Computed values

When the LaSeF (10-12)/SiC (110) [F-43m] interface is calculated with r2SCAN+rVV10, the interface separation energy is 1.52 J/m^2, the shortest interatomic distance across the interface is 1.67 Å and the interfacial dipole shift is -1.90 eV.
We ran r2SCAN+rVV10 on the CdF2 (110)/CuInS2 (110) interface and found that its interface separation energy is 1.18 J/m^2, its shortest interatomic distance across the interface is 2.11 Å and its interfacial dipole shift is -0.921 eV.
We ran r2SCAN+rVV10 on the Te2SO7 (010)/CdTe (100) interface and found that its interface separation energy is 0.186 J/m^2, its shortest interatomic distance across the interface is 2.74 Å and its interfacial dipole shift is -0.417 eV.
We ran r2SCAN+rVV10 on the BaF2 (111)/AgGaTe2 (101) interface, lattice match 2 and found that its interface separation energy is 0.253 J/m^2, its shortest interatomic distance across the interface is 1.89 Å and its interfacial dipole shift is -0.684 eV.
We ran r2SCAN+rVV10 on the Cu3Al (001)/MgBr2 (0001) interface, lattice match 2 (remark: this method failed a lab check: work of separation) and found that its interface separation energy is 0.284 J/m^2.
We ran r2SCAN+rVV10 on F-43m ZnS(100) on Pm-3m LaAlO3(100), fit 3 and found that its interface separation energy is 1.28 J/m^2, its shortest interatomic distance across the interface is 1.90 Å and its interfacial dipole shift is 1.32 eV.
When Pm-3m NbRh3(100) on Fm-3m CaS(100) is calculated with r2SCAN+rVV10 (remark: this method failed a lab check: work of separation), the interface separation energy is 1.78 J/m^2.
When the V (100)/VB (010) interface is calculated with r2SCAN+rVV10, the interface separation energy is 7.24 J/m^2, the shortest interatomic distance across the interface is 2.30 Å and the contact potential difference Φ(film) − Φ(substrate) is -0.133 eV.
When two-layer CaPS3 is calculated with r2SCAN+rVV10 (remark: this method failed a lab check: work of separation), the separation work is 0.195 J/m^2.
We ran r2SCAN+rVV10 on the LaGa2 (0001)/SrF2 (111) interface (remark: this method failed a lab check: work of separation) and found that its interface separation energy is 0.873 J/m^2.
We ran r2SCAN+rVV10 on the RuO2 (110)/NdHg (110) interface, lattice match 2 and found that its interface separation energy is 3.59 J/m^2, its shortest interatomic distance across the interface is 2.22 Å and its contact potential difference Φ(film) − Φ(substrate) is 2.04 eV.
We ran r2SCAN+rVV10 on P63/mmc NbSe2(0001) on P-3m1 Ta2C(0001), fit 2 and found that its interface separation energy is 2.56 J/m^2, its shortest interatomic distance across the interface is 2.51 Å and its contact potential difference Φ(film) − Φ(substrate) is 0.820 eV.
We ran r2SCAN+rVV10 on the TiO2 (100) [P42/mnm]/HoN (100) interface and found that its interface separation energy is 0.676 J/m^2, its shortest interatomic distance across the interface is 2.33 Å and its interfacial dipole shift is 1.43 eV.
When Rh(111) on TiO2-ended SrTiO3(001) (cubic perovskite structure) is calculated with r2SCAN+rVV10 (remark: this method failed a lab check: a work of adhesion's change between two substrates), the work of interfacial separation per unit area is 1.74 J/m^2, the work of adhesion (lesser of the work of separation and twice the metal surface energy) is 1.74 J/m^2 and the equilibrium contact angle is 110 deg.
We ran r2SCAN+rVV10 on the Mg3Sb2 (0001)/K3Bi (0001) interface and found that its interface separation energy is 0.856 J/m^2, its shortest interatomic distance across the interface is 2.74 Å and its interfacial dipole shift is 1.01 eV.
When the ScAl3 (110)/tetragonal GeO2 (110) interface, lattice match 2 is calculated with r2SCAN+rVV10 (remark: this method failed a lab check: work of separation), the interface separation energy is 1.96 J/m^2.
When the hexagonal Co (10-10)/CaHBr (001) interface is calculated with r2SCAN+rVV10 (remark: this method failed a lab check: work of separation), the interface separation energy is 0.421 J/m^2.
When the Ti (0001)/K2Te (111) interface is calculated with r2SCAN+rVV10 (remark: this method failed a lab check: work of separation), the interface separation energy is 0.834 J/m^2.
We ran r2SCAN+rVV10 on the MgS (100)/GaP (110) interface and found that its interface separation energy is 0.675 J/m^2, its shortest interatomic distance across the interface is 2.56 Å and its interfacial dipole shift is -1.21 eV.
When P63/mmc MoTe2(0001) on R-3m TlErS2(0001) is calculated with r2SCAN+rVV10, the interface separation energy is 0.198 J/m^2, the shortest interatomic distance across the interface is 3.72 Å and the interfacial dipole shift is 0.0219 eV.
When Fm-3m GeTe(100) on Fm-3m CaS(100) is calculated with r2SCAN+rVV10, the interface separation energy is 0.662 J/m^2, the shortest interatomic distance across the interface is 2.96 Å and the interfacial dipole shift is 1.06 eV.
When the Tm (0001)/La2O2S (0001) interface is calculated with r2SCAN+rVV10 (remark: this method failed a lab check: work of separation), the interface separation energy is 1.78 J/m^2.
We ran r2SCAN+rVV10 on the PbF2 (111)/YSF (0001) interface and found that its interface separation energy is 0.895 J/m^2, its shortest interatomic distance across the interface is 2.21 Å and its interfacial dipole shift is -0.685 eV.
When Nb(110) on LiTaO3(10−10) (lithium niobate structure) is calculated with r2SCAN+rVV10 (remark: this method failed a lab check: a work of adhesion's change between two substrates), the work of interfacial separation per unit area is 2.07 J/m^2, the work of adhesion (lesser of the work of separation and twice the metal surface energy) is 2.07 J/m^2 and the equilibrium contact angle is 99.5 deg.
We ran r2SCAN+rVV10 on Fm-3m LiF(100) on R-3m Bi2Se3(0001) and found that its interface separation energy is 0.209 J/m^2, its shortest interatomic distance across the interface is 3.09 Å and its interfacial dipole shift is 0.00727 eV.
When the AlP (110)/triclinic HfZrO4 (001) [baddeleyite (001)] interface is calculated with r2SCAN+rVV10, the interface separation energy is 1.33 J/m^2, the shortest interatomic distance across the interface is 1.77 Å and the interfacial dipole shift is -0.116 eV.
When Fm-3m CaF2(110) on I41/a BaWO4(001) is calculated with r2SCAN+rVV10, the interface separation energy is 0.587 J/m^2, the shortest interatomic distance across the interface is 2.44 Å and the interfacial dipole shift is -0.856 eV.
We ran r2SCAN+rVV10 on the IrO2 (110)/LaMg3 (111) interface, lattice match 3 and found that its interface separation energy is 4.66 J/m^2, its shortest interatomic distance across the interface is 1.96 Å and its contact potential difference Φ(film) − Φ(substrate) is 3.64 eV.
We ran r2SCAN+rVV10 on the Bi4Si3O12 (110)/BeS (110) interface and found that its interface separation energy is 0.820 J/m^2, its shortest interatomic distance across the interface is 1.51 Å and its interfacial dipole shift is -0.845 eV.
We ran r2SCAN+rVV10 on the PtSe2 (0001)/K2Te (111) interface (remark: this method failed a lab check: work of separation) and found that its interface separation energy is 0.274 J/m^2.
We ran r2SCAN+rVV10 on the MnAs (10-10)/SrTiO3 (110) interface, lattice match 4 (remark: this method failed a lab check: work of separation) and found that its interface separation energy is 0.699 J/m^2.
We ran r2SCAN+rVV10 on the BaO (100)/CsO (011) interface, lattice match 2 and found that its interface separation energy is 0.217 J/m^2, its shortest interatomic distance across the interface is 3.42 Å and its interfacial dipole shift is 0.500 eV.